Simulation summary

crystal	symmetry	method	enthalpy of formation [eV atom⁻¹]	expt.
zinc thioaluminate (ZnAl₂S₄)	I4̄, no. 82	PBEsol	-1.0	-
AuBiAs6P8	Pnma	r2SCAN	0.0	-
lithium aluminum telluride (LiAlTe₂)	Pmc2₁, no. 26	r²SCAN+D4	-0.8	-
AuO₂Tl	Cmcm, no. 63	r2SCAN	-0.4	-
Li₄N₆Si₂Sr₃	C2/m, no. 12	r²SCAN+rVV10	-1.1	-
Cs₂NiSb₂	Cmmm, no. 65	r²SCAN+rVV10	-0.4	-
AuKTe	Cmcm, no. 63	r²SCAN+rVV10	-0.7	-
kesterite Ag2ZnGeS4	I-4	r2SCAN	-0.5	Ag2ZnGeS4 (phase not stated): formation enthalpy = -449.2 kJ/mol (298 K)
CsF₂Tl	Fm3̄m, no. 225	r²SCAN+rVV10	-2.3	-
PtSeTe	P3m1, no. 156	r²SCAN+rVV10	-0.4	-
LuSrTe₂	R3̄m, no. 166	r2SCAN	-1.6	-
C₂N₂O₂Sr	Fdd2, no. 43	r2SCAN	-1.3	-
S₄SbTl₂Y	R3̄m, no. 166	r2SCAN	-1.0	-
CsSbSe₂	Cm, no. 8	r2SCAN	-0.8	-
K₂Se₄TiZn	C2, no. 5	r²SCAN+rVV10	-1.3	-
sodium hydrogen selenide (NaHSe)	P2₁/m, no. 11	rev-vdW-DF2	-0.6	NaHSe (phase not stated): formation enthalpy = -27.8 kcal/mol, or -0.402 eV/atom (298 K)
C₃NbTi₂	P6₃/mmc, no. 194	r2SCAN	-0.8	-
As₂P₂S₄	C2/c, no. 15	r2SCAN	-0.2	-
AuCl₂Rb	I4/mcm, no. 140	r²SCAN+rVV10	-1.3	-
Li2ZnTeSe	P3m1	r2SCAN	-1.0	-
CsYS2	P63/mmc	r2SCAN	-2.1	-
CN₂ORb₄	C2/m, no. 12	r²SCAN+rVV10	-0.7	-
Tl2O	R-3m	r²SCAN+rVV10	-0.7	formation enthalpy = -178.7 kJ/mol, or -0.6174 eV/atom (298 K)
NiO₆Sr₂Zr	I4/m, no. 87	r2SCAN	-2.7	-
4Hb-tantalum(IV) sulfide	-	vdW-DF3-opt2	-1.1	TaS2 (phase not stated): formation enthalpy = -84.6 kcal/mol (298 K)
Nb₂O₆Pd	Immm, no. 71	r2SCAN	-2.3	-
ThCoSn	P-62m	r2SCAN	-0.4	-
Zr3Si	Pnma	r2SCAN	-0.6	Zr3Si (P42/n): formation enthalpy = -52 kcal/mol (single crystal, 298.15 K)
cesium lead trifluoride (CsPbF₃)	Pnma, no. 62	r2SCAN	-2.7	-
Ba₂CaSb₂	P3̄m1, no. 164	r²SCAN+rVV10	-1.2	-
C₂CoLa	Cc, no. 9	r2SCAN	-0.3	-
Mg4P2Te	R-3m	HSE06	-0.8	-